crystal & case & method & remark & result \\
\hline
hydroxylated monoclinic ZrO2(-111), with 4.5 bridging OH per nm² & Ru atom (bonded to 8 C) of intact adsorbed RuCpEt(CO)2, coverage 0.75 per nm² & HSE06 ΔSCF on r2SCAN+rVV10 geometries & not checked against measurements; less sure for a transition metal in a compound & core-level Ru 3d5/2 binding-energy shift (relative to Ru bonded to 8 C in gaseous RuCpEt(CO)2) -0.19 eV \\
bare Si0.5Ge0.5(100), with buckled dimers (p(2×2)) & Ru atom (bonded to H and 6 C, and to 2 Si and Ge of the surface) of intact adsorbed Ru(EtCp)2, coverage 0.82 per nm² & HSE06 ΔSCF on r2SCAN+rVV10 geometries & not checked against measurements; one random arrangement of the alloy; partly dissociated, with a bond stretched by over 18%; less sure for a transition metal in a compound & core-level Ru 3d5/2 binding-energy shift (relative to Ru bonded to 10 C in gaseous Ru(EtCp)2) -0.15 eV \\